Q: What does HSE06 give for in-plane Cl_Se + V_Se pair in a suspended 2H-MoSe2 monolayer (remark: not checked against measurements)?
A: The pair binding energy (neutral pair from neutral constituents, energy cost of separating the pair) is 0.61 eV.

Task: estimate the r²SCAN+rVV10 result for vacancy–substitutional complex V_Te–Fe_Mo in a freestanding 2H-MoTe2 sheet (remark: not checked against measurements).
Answer: pair binding energy (neutral pair from neutral constituents, energy cost of separating the pair) 1.08 eV